Simulation summary

## α-cristobalite SiO2(101) with 4.9 single silanols per nm², reaction O-H* + SiHCl3 → O-SiCl3* + H2 (first ligand exchange), 1.63 nm² cell
r2SCAN+rVV10 results
slab HOMO energy vs. vacuum before reaction: -8.31 eV
vacuum-aligned lowest empty level of the slab before the surface reaction: -1.60 eV
surface-normal dipole of the simulation cell at the TS minus that of the surface before reaction (positive outwards): -0.24 e Å

## Cl on O's site in a stack of amorphous HfO2 between TiN(001) electrodes with 5.2 more O per nm², 9.6 Å from the electrode's outer plane at interface 1, in the amorphous HfO2, at a site bonded to 4 Hf, 8.6×10¹³ per cm²
HSE06 results
remark: one site in one model
defect charge state with EF aligned to the electrode Fermi level: 1 e
defect-to-electrode electron transfer (Bader charge analysis): 0.36
d(Cl–Hf), shortest bond of the Cl atom: 2.47 Å
QTAIM atomic charge of Cl: -0.70 e

## tetragonal H₂Zr
r2SCAN results
a: 3.521 Å
unit-cell parameter c: 4.433 Å
expt.: a = 3.519 Å (tetragonal, 298 K, body-centred tetragonal cell)

## bare Cu(111), reaction [C4H9S]* + SiH3(NiPr2) → NiPr2* + [C4H9S]SiH3 (SiH3(NiPr2) = (diisopropylamino)silane) at a full inhibitor layer of butanethiol (bound by BuSH → C4H9S* + ½ H2; 6.1 per nm²), 1.48 nm² cell
optB88-vdW//r2SCAN+rVV10 results
remark: not checked against measurements; a surface atom is drawn up, over an unknown barrier; an inhibitor lifts off the surface, over an unknown barrier; from a constrained structure, not a true saddle
ETS − E(separated reactants): 2.62 eV
activation barrier relative to the adsorbed state: 3.17 eV